Computed values

PBEsol ΔSCF on r2SCAN+rVV10 geometries predicts that a surface Zn atom (bonded to 4 O; 1.3 Å below the adsorbate-free surface's top heavy atom; one of 2 alike) beside intact adsorbed N2H4 on ZnO(0001) (wurtzite, hydroxylated, 5.6 bridging OH/nm²) (at a coverage of 0.92/nm²) (remark: the slab has an unscreened polarization field; the slab's own field lowers the top's lines by roughly 0.2 eV against the substrate's; a bond of the surface opens) has a Zn 2p3/2 core-level shift with respect to the substrate line of 0.46 eV.